Calculated properties

We ran HSEsol+SOC on Ni2Pd2Au3In2 (P-1) (P-1 order with 43% unlike pairs) and found that its computed band gap is 0.0 eV.
When Ca$_3$Ga$_2$O$_6$ (I4/mmm) (-2% [100] uniaxial strain) is calculated with SCAN, the computed smallest direct gap is 2.991 eV.
When Pt$_2$RhCo$_4$Ni (P4/mmm) is calculated with DFT (PBEsol), the density of states within about 0.2 eV of the Fermi level is 1.227 states/eV per atom, the spin polarisation near the Fermi level is -48.12 %, the largest spin moment on one atom is 1.771 μB, the magnetocrystalline anisotropy (positive for an easy axis) is 0.748 meV/atom, the magnetocrystalline anisotropy per volume (positive for an easy axis) is 9.854 MJ/m³ and the orbital moment of the most magnetic element is 0.085 μB.
We ran HLE16 on InGa$_2$Sc$_3$N$_6$ (Amm2) (+2% (001) biaxial strain, out-of-plane dimension fixed) and found that its computed band gap is 0.6 eV.